Computed values

Q: What does LAK ΔSCF on r2SCAN geometries give for an added O atom (bonded to 6 Ti at 2.17 to 2.22 Å; 4.2 Å into the electrode from the electrode's outer plane) at O on N's site (4.2 Å into the electrode from the electrode's outer plane) in a stack of TiN(001)/m-HfO2(010)/TiN(001) (+3.7 O/nm²) (remark: atoms' shifts narrowly missed their lab check; one small model of the interface)?
A: The XPS binding energy of O 1s with respect to the Fermi level, calibrated to a single experimental line is 531.38 eV.

Q: What does ωB97M-V//ωB97X-D3(BJ) give for gas-phase decomposition of the TiF(OH)3⁻ anion to OH⁻ and neutral TiF(OH)2 (remark: not checked against measurements)?
A: The dissociation energy D_0 is 3.41 eV.

Q: What does DFT (r2SCAN) give for the hcp Ru(0001) / 4 atomic planes of fcc Al(111) / hcp Ru(0001) junction (listed from the bottom up, strained by up to 2.8%, close-packed rows parallel) (remark: an idealized interface)?
A: The Q_Bader/A of the lower Ru is -16.9 e/nm², the Q_Bader/A of the Al is 33.9 e/nm² and the net Bader charge of the upper Ru normalised to interface area is -16.9 e/nm².

Q: What does ωB97M-V//ωB97X-D3(BJ) give for the gas-phase dissociative electron attachment e⁻ + MoO2(OEt) → MoO(OEt)⁻ + O (remark: not checked against measurements)?
A: The reaction threshold energy from thermochemistry at 0 K is 5.16 eV.

Q: What does DFT (PBEsol) give for a (001) superlattice of perovskite SrTiO3 and CaZrO3 (1 and 1 cation planes in turn, stress-free, space group Pc, pseudocubic axes a ≤ b, single domain at 0 K and fixed strain) (remark: the same calculation in r2SCAN+rVV10 missed its lab check; a very soft mode makes the permittivity uncertain normal to the layers; the cell is polar, so this may be a frozen ferroelectric's response; omits the quantum motion that keeps real SrTiO3 non-polar)?
A: The smallest eigenvalue of the static dielectric tensor is 33.8, the intermediate principal static dielectric constant is 51.1 and the maximum static dielectric eigenvalue ε_max is 100.

Q: What does PBEsol on r2SCAN+rVV10 geometries give for a vacuum-separated HfO2 (111) slab containing 5 cation layers and constructed from the monoclinic structure (space group P21/c) (with 6 H2O taken up on each face per 49 Å² cell) (remark: not checked against measurements; some molecules are loosely bound and turn easily; sensitive to the arrangement of H)?
A: The absolute electrostatic potential energy difference between the vacuum regions on either side of the slab is 0.01 eV.

Q: What does HSE06 (partly with r2SCAN force constants) + T-matrix and Boltzmann transport give for a substitutional Zr impurity at the In site (Zr_In) in ZnInGaO4 (space group R3m) (ordered model, charge +1, no free-carrier scattering, 1e20 defects/cm³, 300 K, relaxation-time approximation) (remark: the same calculation in r2SCAN missed its lab check on dopants that give free carriers; the defect's scattering is probably a little low; the change in the bonds probably reaches beyond the atoms calculated; the real, disordered material conducts heat much less well)?
A: The upper cutoff frequency for 50% of the cumulative phonon thermal conductivity is 1.8 THz and the cutoff phonon mean free path for 50% accumulation of κ_lat is 180 nm.

Task: estimate the ωB97M-V//ωB97X-D3(BJ) result for the gas-phase dissociative ionization e⁻ + AsHMe → AsH + CH3⁺ + 2 e⁻ (remark: not checked against measurements).
Answer: reaction threshold energy from thermochemistry at 0 K 12.25 eV

Task: estimate the rev-vdW-DF2 result for Zn on Ge's site in free-standing monolayer GeS (puckered) (remark: not checked against measurements).
Answer: formation energy when neutral (from hcp Zn and diamond-structure Ge) -0.38 eV

Task: estimate the r2SCAN with HSE06 band edges result for a substitutional N impurity at the O site (N_O) in HfZrO4 (space group P2_1) (an ordered alloy, on the 2a site with 2 Zr + 1 Hf + 1 O neighbours at a mean 2.21 Å) (remark: a charge may not be stable; the host's gap may be too narrow; this method missed its lab check).
Answer: (3+/2+) defect level above the top of the valence band 1.44 eV, (3+/2+) defect level below the bottom of the conduction band 4.27 eV, (2+/+) defect level above the top of the valence band 1.61 eV, (2+/+) defect level below the bottom of the conduction band 4.09 eV, (+/0) defect level above the top of the valence band 1.66 eV and (+/0) defect level below the bottom of the conduction band 4.04 eV

Task: estimate the r2SCAN+rVV10//rev-vdW-DF2 result for CHCCHCCH(a) → CHCCHCC(a) + H(a) on IrAl(110)-Al/Ir (remark: the same calculation in rev-vdW-DF2 missed its lab check; a much lower path may exist).
Answer: forward barrier E_a,fwd, referenced to the adsorbed reactant 1.31 eV

Task: estimate the r2SCAN+rVV10 result for the band of the O-H stretch of OH bonded to two Zr (the lower in wavenumber of 2 such; one mode per cell) at the reacting site after the step O-H* + MoO2Cl2 → O-MoO2Cl* + HCl on hydroxylated (-111) surface of monoclinic ZrO2 with 4.5 bridging OH groups per nm² (1.3 nm² cell) (remark: the product may have lower forms).
Answer: mean bond length ⟨r⟩ of the stretching bonds 0.964 Å and longitudinal Cartesian force constant between the bonded atoms 48.8 eV/Å²

Task: estimate the r2SCAN on HSE06 geometries result for the N-vacancy pair (N_O–Vac_O) in HfSiO4 (space group I4_1/amd) (charge +2, spin 1/2, about Cs symmetry, nucleus: O with 1 Si at 1.63 Å and 2 Hf at 2.09 to 2.35 Å, 2.91 Å from the atom with the most spin, mean of 2 alike).
Answer: eQV_zz/h at the ¹⁷O nucleus -2.61 MHz and spin density integrated over the atom's Voronoi cell 0.016 electrons

Task: estimate the DFT-LDA result for wurtzite AlN co-doped with Mg (4.17% of cation sites) and Sn (4.17% of cation sites) (stress-free, one quasi-random Al44Mg2Sn2N48 cell, uniform polarization reversal through the layered hexagonal structure) (remark: not checked against measurements).
Answer: switching barrier E_b 196.6 meV per formula unit, ΔE between final and initial polarization states, E_final − E_initial, with dopants kept on their original sites 2.4 meV per formula unit and spontaneous polarisation along c, taken as half the switched charge 133.8 μC cm⁻²

Q: What does optB88-vdW//r2SCAN+rVV10 give for the reaction [CH2O]* + Hf(MeCp)2Me(OMe) → Me* + [CH2O]Hf(MeCp)2(OMe)* (Hf(MeCp)2Me(OMe) = methoxo(methyl)bis(methylcyclopentadienyl)hafnium) at a full inhibitor layer of trimethoxy(propyl)silane (bound by Si(nPr)(OMe)3 → SiC5H13O2* + CH2O* + ½ H2; 2.0 per nm²) on bare W(110) (1.48 nm² cell) (remark: not checked against measurements)?
A: The reaction energy to the adsorbed products, relative to the separated reactants is -0.21 eV.

Q: What does PBEsol on rescaled r2SCAN geometries give for an isolated [100] wire in vacuum, 0.87 nm in diameter, of PtAl (space group P2_13) (20 atoms per repeat, as Al10Pt10, 300 K, current along the wire) (remark: not checked against measurements; very sensitive to the Fermi level)?
A: The ballistic conductance G_b with E_F shifted by -0.2 eV is 2.81 G₀, the ballistic conductance G_b with E_F shifted by -0.1 eV is 3.56 G₀, the ballistic conductance G_b with E_F shifted by +0.1 eV is 2.95 G₀ and the ballistic conductance G_b with E_F shifted by +0.2 eV is 2.45 G₀.

Q: What does B3LYP-D4/C-PCM with no outer waters give for CO3(2−) (solvent: water) (singlet; ligand, in any protonation state: carbonate)?
A: The vibrational ZPE is 35.7 kJ/mol.

Q: What does ωB97M(2)//PBE0-D3(BJ) give for the gas-phase reaction Ru(CO)5 → Ru(CO)4 + CO (remark: the same calculation in ωB97M-V missed its lab check)?
A: The ΔH_r(T = 298 K) is 138.5 kJ/mol.

Q: What does r2SCAN-D4/SMD//B3LYP-D4 give for the wet-etch step in which aqueous HF2⁻ cleaves SiHF2-H at the Si-H bond (3 further explicit waters, etchant at 1 mol/L, associative path) (remark: this method missed its lab check; no saddle was found, so a constrained structure stands in for it; in ωB97M-V/SMD it lies below a neighboring minimum, so is no barrier from that side)?
A: The activation free energy from the separated reactants to the first transition state (Si–F bond formation) at 25 °C is 23.4 kJ/mol.

Task: estimate the DFT (r2SCAN) result for nonpolar orthorhombic Pbcn HfO2 co-doped with 6.25 cat.% Y and 3.12 cat.% Ce and charge-compensated by vacancies on 1.56% of the oxygen sites (stress-free, one quasi-random Hf29Y2CeO63 cell).
Answer: smallest of the three pseudocubic lattice parameters 4.970 Å, intermediate-length cell edge in the pseudocubic setting 5.243 Å and pseudocubic long-axis length 5.714 Å

Task: estimate the LC-ωPBE-D3(BJ)/SMD//B3LYP-D4 result for the oxidation of the Ge-Si bond in the SiGe cluster model Ge(GeH3)2(OH)-SiH3 by aqueous peracetic acid (3 further explicit waters, etchant at 1 mol/L, multistep oxidation) (remark: this method missed its lab check).
Answer: free energy of the pre-reaction complex with respect to the isolated reactants at 25 °C 13.0 kJ/mol, intermediate Gibbs free energy w.r.t. reactants at infinite separation (unbroken bond, 25 °C) 60.5 kJ/mol, Gibbs energy of the second transition state relative to the separated reactants (Ge-O forms, Ge-Si breaks and O-O breaks, 25 °C) 87.3 kJ/mol and G(product complex) − G(separated reactants) at 25 °C -428.0 kJ/mol

Task: estimate the rev-vdW-DF2 result for an adlayer of (CH3)3CN on Si-terminated tetragonal WSi2(112) (1.66 nm² cell) (remark: the surface itself rearranges; a forced packing, past saturation).
Answer: φ (coverage 4.8 nm⁻²) 3.62 eV and average Bader charge per adsorbate at a coverage of 4.8 nm⁻² -1.37 e

Task: estimate the ωB97M-V//ωB97X-D3(BJ) result for gaseous GeH3(OSiMe3) (name: (trimethylsiloxy)germane) (remark: not checked against measurements).
Answer: ionisation energy (vertical) 9.91 eV and adiabatic ionization energy (AIE) 9.05 eV

Task: estimate the PBE0-D3(BJ) result for the gas-phase reaction CoCl2(OH2) → CoCl2 + H2O (remark: this method missed its lab check).
Answer: bond dissociation enthalpy (BDE) at 298 K 64.8 kJ/mol and ΔS_rxn at 298 K and 1 bar 107 J/(mol K)